Computed values

BLYP+D3 run on S₂Sb, point defect Se(S) (next to 1 Sb) in a sheet, 1 of 20 replaced (remark: doubtful: the cells may differ in a second way, such as a distortion that only some of them made, so their differences needn't come from the stated change) finished: electron affinity χ = 2.9 eV
r2SCAN+SOC run on HfMoN₆Zr₄ [P3m1] finished: D(E) averaged from about 0.4 eV below to about 0.4 eV above EF = 0.395 states/eV per atom